the Ho3As5O12 (01-12) surface (space group R3, rhombohedral) was studied in r²SCAN, where its γ_surf equals 0.80 J m-2.